Simulation summary

1. Ti6RuSb2 (space group P-62m): r2SCAN Fermi-level density of states g(E_F) in the presence of SOC 0.81 per eV per atom
2. LaIrPdP₂ (space group P4/nmm, no. 129): r2SCAN Fermi-level density of states g(E_F) in the presence of SOC 0.35 per eV per atom
3. FrFe₂Br₈ (space group C2/m, no. 12): r²SCAN+U+rVV10 Fermi-level density of states g(E_F) in the presence of SOC 0.15 per eV per atom
4. Cs₂MgInSb₂ (space group Ibam, no. 72): r²SCAN+rVV10 Fermi-level density of states g(E_F) in the presence of SOC 0.13 per eV per atom
5. Er₂Au (space group Pnma, no. 62): r2SCAN Fermi-level density of states g(E_F) in the presence of SOC 0.72 per eV per atom
6. Hf₄NbC₅ (space group I4/m, no. 87): r2SCAN Fermi-level density of states g(E_F) in the presence of SOC 0.19 per eV per atom, E_coh with spin-orbit coupling 7.86 eV atom⁻¹
7. YScIrPd (space group F4̄3m, no. 216): r2SCAN Fermi-level density of states g(E_F) in the presence of SOC 0.49 per eV per atom
8. LaW₂B₆ (space group Immm, no. 71): r2SCAN Fermi-level density of states g(E_F) in the presence of SOC 0.28 per eV per atom, E_coh with spin-orbit coupling 6.71 eV atom⁻¹
9. Pd9InBi2 (space group P4/mmm): r2SCAN Fermi-level density of states g(E_F) in the presence of SOC 0.39 per eV per atom
10. TaFe4Ru (space group F-43m): r2SCAN Fermi-level density of states g(E_F) in the presence of SOC 0.78 per eV per atom, E_coh with spin-orbit coupling 5.40 eV atom⁻¹
11. WCrAl (space group P3m1): r2SCAN Fermi-level density of states g(E_F) in the presence of SOC 0.08 per eV per atom, E_coh with spin-orbit coupling 4.90 eV atom⁻¹
12. FeNiIr (space group Imm2, no. 44): r2SCAN Fermi-level density of states g(E_F) in the presence of SOC 0.94 per eV per atom, E_coh with spin-orbit coupling 5.23 eV atom⁻¹
13. CaAsI (space group P2₁/m, no. 11): r²SCAN+rVV10 Fermi-level density of states g(E_F) in the presence of SOC 0.06 per eV per atom
14. HfTi2Ni3PdAs4 (space group Pm): r2SCAN Fermi-level density of states g(E_F) in the presence of SOC 0.19 per eV per atom
15. FeRh₂Ir₂ (space group Immm, no. 71): r2SCAN Fermi-level density of states g(E_F) in the presence of SOC 0.95 per eV per atom, E_coh with spin-orbit coupling 5.64 eV atom⁻¹
16. La₈Si₅Bi (space group I4̄, no. 82): r2SCAN Fermi-level density of states g(E_F) in the presence of SOC 0.62 per eV per atom
17. Ag6AuIn2 (space group C2/m): r2SCAN Fermi-level density of states g(E_F) in the presence of SOC 0.27 per eV per atom
18. MnCrTe₄ (space group P2/m, no. 10): r²SCAN+rVV10 Fermi-level density of states g(E_F) in the presence of SOC 0.29 per eV per atom
19. Sc₃AgAu (space group Cmcm, no. 63): r2SCAN Fermi-level density of states g(E_F) in the presence of SOC 0.72 per eV per atom
20. MgNi₂IrB (space group P4/mmm, no. 123): r2SCAN Fermi-level density of states g(E_F) in the presence of SOC 0.11 per eV per atom, E_coh with spin-orbit coupling 5.01 eV atom⁻¹
21. Y₂Pt₂Cu (space group Immm, no. 71): r2SCAN Fermi-level density of states g(E_F) in the presence of SOC 0.45 per eV per atom, E_coh with spin-orbit coupling 5.48 eV atom⁻¹
22. Rb₂Sc₂Sb₂O (space group I4/mmm, no. 139): r²SCAN+rVV10 Fermi-level density of states g(E_F) in the presence of SOC 0.007 per eV per atom
23. Ca₂RuPdSn₄ (space group Amm2, no. 38): r2SCAN Fermi-level density of states g(E_F) in the presence of SOC 0.39 per eV per atom
24. Pt₄Cu₃Ga (space group P4/mmm, no. 123): r2SCAN Fermi-level density of states g(E_F) in the presence of SOC 0.20 per eV per atom